Computed values

We ran PBEsol on Sr2AgAuBi2 (space group P-4m2) and found that its lowest zone-center optical phonon frequency (negative if imaginary) is 47.35 cm-1.
When Ru3Ni2Sc6 (space group #71) is calculated with PBEsol, the average volume per atom is 16.9 Å^3/atom.
We ran LDA on SnAuAg2 (space group #156) (on the lattice of Ag2CuSn) and found that its DOS within ~0.2 eV of EF is 0.309 states/eV per atom.
We ran r2SCAN on Mn6PtPd (space group Fm-3m) and found that its DOS within ~0.2 eV of EF is 0.765 states/eV per atom, its spin polarisation of the electronic states near the Fermi level is -54.37 % and its largest on-site spin moment is 3.844 μB.
When Sn5Zn2Hf4 (space group #10) is calculated with r²SCAN-L, the calculated energy band gap is 0.00 eV.
We ran r2SCAN on ZrTi3C3 (space group #63) and found that its average volume per atom is 12.3 Å^3/atom.
When VC (space group P-6m2) is calculated with PBEsol+DMFT, the maximum PM-phase persistent d-shell moment is 0.276 μB, the largest instantaneous d-shell moment m_inst is 1.747 μB and the quasi-particle mass in units of the bare band mass is 1.267.
We ran SevenNet-l3i5 (machine-learned potential) on AgKO2 (space group #63) and found that its ΔE relative to Pmmm is -26.39 meV/atom.
When MnNdOTe2 (space group #12) is calculated with PBEsol, the net spin moment is 1.38 μB per atom.
We ran PBEsol on Pd5Si3 (space group #65) and found that its enthalpy of formation is -0.53 eV per atom.
We ran MACE-MPA-0 (machine-learned potential) on Pb4Bi2O (space group I4/mmm) and found that its lowest zone-center optical phonon frequency (negative if imaginary) is -141.4 cm-1.
We ran HSE06+D3(BJ) on LiH2I (space group #11) and found that its calculated minimum direct band gap is 5.877 eV.
We ran LC-ωPBE on TiAl2MnO6 (space group #146) (+1% biaxial strain in the (0001) plane) (remark: not the ground state) and found that its calculated energy band gap is 8.83 eV.
When PdCoSrO6 (space group #162) (-1% uniaxial strain along [0001]) is calculated with PET-OMat-S (machine-learned potential), the strain energy is 0.323 meV/atom and the σ_uniaxial (tensile > 0) is -0.794 GPa.
When Al6Cu2AgNi (space group #156) is calculated with PBEsol, the compression modulus is 117 GPa.
When InSr (space group #166) (started as CuPt type) is calculated with RPA@r²SCAN, the ΔE relative to R-3m is 110.1 meV/atom.